Simulation summary

- BaSr2AlO4F (I4/mcm), at a temperature of 300 K: DFT (r2SCAN) lattice thermal conductivity (a) 3.4 W/(m K), lattice thermal conductivity (b) 3.4 W/(m K), lattice thermal conductivity (c) 3.5 W/(m K)
- monoclinic Cu2SiS3 (Cc), at a temperature of 300 K: DFT (r2SCAN) lattice thermal conductivity (a) 4.9 W/(m K), lattice thermal conductivity (b) 4.3 W/(m K), lattice thermal conductivity (c) 4.8 W/(m K); vs experiment: thermal conductivity 1.2 W/(m K) (low-temperature allotrope, polycrystal, 298 K)
- ZnCo3O7 (R-3), at a temperature of 600 K: r²SCAN+U lattice thermal conductivity 9.6 W/(m K), isotopically pure lattice thermal conductivity 9.7 W/(m K), lattice thermal conductivity in 100 nm grains 6.6 W/(m K), lattice thermal diffusivity 2.6 mm²/s, isochoric heat capacity 3.69 MJ/(m³ K), heat capacity weighted anharmonic linewidth percent of frequency 1.9
- BaGd2Se4 (Pnma), at a temperature of 300 K: r²SCAN+rVV10 lattice thermal conductivity 2.2 W/(m K), isotopically pure lattice thermal conductivity 2.2 W/(m K), lattice thermal conductivity in 100 nm grains 1.6 W/(m K), lattice thermal diffusivity 1.6 mm²/s, isochoric heat capacity 1.37 MJ/(m³ K), heat capacity weighted anharmonic linewidth percent of frequency 1.2
- Pd3P2Se6S2 (P-3m1), at a temperature of 300 K: r²SCAN+rVV10 lattice thermal conductivity (a) 1.8 W/(m K), lattice thermal conductivity (b) 1.8 W/(m K), lattice thermal conductivity (c) 1.4 W/(m K)
- Ba3P14 (P21/c), at a temperature of 600 K: DFT (r2SCAN) lattice thermal conductivity 0.46 W/(m K), isotopically pure lattice thermal conductivity 0.46 W/(m K), lattice thermal conductivity in 100 nm grains 0.43 W/(m K), lattice thermal diffusivity 0.30 mm²/s, isochoric heat capacity 1.54 MJ/(m³ K), heat capacity weighted anharmonic linewidth percent of frequency 7.8
- Y2MnPdO6 (P21/c), at a temperature of 600 K: r²SCAN+U lattice thermal conductivity 2.5 W/(m K), isotopically pure lattice thermal conductivity 2.5 W/(m K), lattice thermal conductivity in 100 nm grains 2.1 W/(m K), lattice thermal diffusivity 0.74 mm²/s, isochoric heat capacity 3.38 MJ/(m³ K), heat capacity weighted anharmonic linewidth percent of frequency 4.8
- Cu2MgSiSe2S2 (Fmm2), at a temperature of 300 K: DFT (r2SCAN) lattice thermal conductivity 5.6 W/(m K), isotopically pure lattice thermal conductivity 5.6 W/(m K), lattice thermal conductivity in 100 nm grains 2.7 W/(m K), lattice thermal diffusivity 3.0 mm²/s, isochoric heat capacity 1.84 MJ/(m³ K), heat capacity weighted anharmonic linewidth percent of frequency 2.4
- CuZn(SO4)2 (P21/c), at 300 K: DFT (r2SCAN) lattice thermal conductivity (a) 2.4 W/(m K), lattice thermal conductivity (b) 2.9 W/(m K), lattice thermal conductivity (c) 2.7 W/(m K)
- LaRhTeO6 (P-31c), at a temperature of 600 K: DFT (r2SCAN) lattice thermal conductivity (a) 4.5 W/(m K), lattice thermal conductivity (b) 4.5 W/(m K), lattice thermal conductivity (c) 3.1 W/(m K)
- MgTiRhGa (F-43m), at a temperature of 600 K: DFT (r2SCAN) lattice thermal conductivity 4.5 W/(m K), isotopically pure lattice thermal conductivity 4.6 W/(m K), lattice thermal conductivity in 100 nm grains 3.9 W/(m K), lattice thermal diffusivity 1.7 mm²/s, isochoric heat capacity 2.71 MJ/(m³ K), heat capacity weighted anharmonic linewidth percent of frequency 2.6
- zircon-type ytterbium arsenate, at a temperature of 600 K: DFT (r2SCAN) lattice thermal conductivity (a) 4.1 W/(m K), lattice thermal conductivity (b) 4.1 W/(m K), lattice thermal conductivity (c) 5.1 W/(m K)
- BaFe2(P2O7)2 (C2/c), at a temperature of 300 K: r²SCAN+U lattice thermal conductivity (a) 1.8 W/(m K), lattice thermal conductivity (b) 1.2 W/(m K), lattice thermal conductivity (c) 1.8 W/(m K)
- Ba4HfAs4 (P42/nmc), at a temperature of 600 K: r²SCAN+rVV10 lattice thermal conductivity (a) 0.70 W/(m K), lattice thermal conductivity (b) 0.70 W/(m K), lattice thermal conductivity (c) 0.70 W/(m K)
- Ca2MgO3 (P-3m1), at a temperature of 600 K: DFT (r2SCAN) lattice thermal conductivity 5.1 W/(m K), isotopically pure lattice thermal conductivity 5.1 W/(m K), lattice thermal conductivity in 100 nm grains 4.4 W/(m K), lattice thermal diffusivity 1.6 mm²/s, isochoric heat capacity 3.21 MJ/(m³ K), heat capacity weighted anharmonic linewidth percent of frequency 5.3
- Cu3VTe3Se (R3m), at 300 K: DFT (r2SCAN) lattice thermal conductivity 6.0 W/(m K), isotopically pure lattice thermal conductivity 6.2 W/(m K), lattice thermal conductivity in 100 nm grains 3.1 W/(m K), lattice thermal diffusivity 3.8 mm²/s, isochoric heat capacity 1.58 MJ/(m³ K), heat capacity weighted anharmonic linewidth percent of frequency 1.0
- chalcopyrite CuBSe2 (I-42d), at a temperature of 600 K: DFT (r2SCAN) lattice thermal conductivity (a) 3.3 W/(m K), lattice thermal conductivity (b) 3.3 W/(m K), lattice thermal conductivity (c) 3.6 W/(m K)
- GeSiSe3 (P-31m), at a temperature of 600 K: r²SCAN+rVV10 (remark: metallic, and in good metals electrons carry most of the heat; the lattice part leaves out scattering by electrons, so may be too high) lattice thermal conductivity (a) 1.8 W/(m K), lattice thermal conductivity (b) 1.8 W/(m K), lattice thermal conductivity (c) 0.57 W/(m K)
- ZnMnIn4S8 (Cm), at 600 K: r²SCAN+rVV10 lattice thermal conductivity 2.3 W/(m K), isotopically pure lattice thermal conductivity 2.3 W/(m K), lattice thermal conductivity in 100 nm grains 1.7 W/(m K), lattice thermal diffusivity 1.3 mm²/s, isochoric heat capacity 1.75 MJ/(m³ K), heat capacity weighted anharmonic linewidth percent of frequency 4.9
- marcasite-type osmium diantimonide, at a temperature of 300 K: DFT (r2SCAN) lattice thermal conductivity (a) 25 W/(m K), lattice thermal conductivity (b) 27 W/(m K), lattice thermal conductivity (c) 24 W/(m K)
- BiB2O4F (P32), at a temperature of 300 K: DFT (r2SCAN) lattice thermal conductivity (a) 2.1 W/(m K), lattice thermal conductivity (b) 2.1 W/(m K), lattice thermal conductivity (c) 3.2 W/(m K)
- CaB2S4 (Cccm), at a temperature of 300 K: DFT (r2SCAN) lattice thermal conductivity 9.0 W/(m K), isotopically pure lattice thermal conductivity 9.4 W/(m K), lattice thermal conductivity in 100 nm grains 6.5 W/(m K), lattice thermal diffusivity 5.1 mm²/s, isochoric heat capacity 1.76 MJ/(m³ K), heat capacity weighted anharmonic linewidth percent of frequency 1.1
- BiSiSe3 (R-3), at a temperature of 600 K: r²SCAN+rVV10 lattice thermal conductivity (a) 1.7 W/(m K), lattice thermal conductivity (b) 1.7 W/(m K)
- Cu4TiS4 (I-42m), at a temperature of 600 K: DFT (r2SCAN) lattice thermal conductivity (a) 1.8 W/(m K), lattice thermal conductivity (b) 1.8 W/(m K), lattice thermal conductivity (c) 1.4 W/(m K)